| formula | symmetry | theory | remark | formation energy [eV/atom] |
|---|---|---|---|---|
| tetragonal ordered Cd0.5Zn0.5Te | P-4m2 | DFT-PBEsol | - | -0.37 |
| Cs2Rb2OBr2 | I4/mmm | DFT (LDA) | doubtful: it includes the strain energy of another functional's geometry | -1.69 |
| hexagonal MgLuZn | P-62m | vdW-DF-cx | - | -0.26 |
| cubic Laves phase ZrNi2 | - | DFT-HSE06 | doubtful: it includes the strain energy of another functional's geometry | -0.30 |
| tetragonal CsAuS2 | P4/mbm | DFT-r2SCAN | - | -0.72 |
| tetragonal Ag3Co | I4/mmm | DFT (LDA) | not the ground state; doubtful: it includes the strain energy of another functional's geometry | 0.42 |
| tetragonal KTlH2Cl4 | I422 | DFT-r2SCAN | - | -1.17 |
| BaCdGa3 | I-4m2 | r2SCAN+rVV10 | - | -0.46 |
| MgSiSb2 | I-42d | r2SCAN+rVV10 | - | -0.09 |
| trigonal Ta2VPd9 | P-3m1 | DFT-PBEsol | - | -0.37 |
| rhombohedral KRbCdSnCl6 | R3 | DFT (LDA) | - | -1.59 |
| Ti4GaSn | P-6m2 | r2SCAN+SOC | - | -0.40 |